Calculated properties

Compound; System; Method; Remark; Hf(film)–Ru(electrode) contacts per unit interface area [per nm²]; min. contact length (film Hf to electrode Ru) [Å]; Average Hf(film)–Ru(electrode) bond length [Å]
zero-bias junction of FE Hf₀.₅Zr₀.₅O₂(001) (Pca2_1) with O-terminated RuO₂(100) on both sides; 8 cation planes thick, ordered alloy, rutile RuO2 strained to fit the film, abrupt single-domain model, polarization counted from cubic fluorite, with 1/2 O added for each outermost cation at its top interface, polarized toward the top interface, at the interface that the polarization points toward; r2SCAN+rVV10; "not checked against measurements; the film reconstructed here"; 6.3; 3.07; 3.33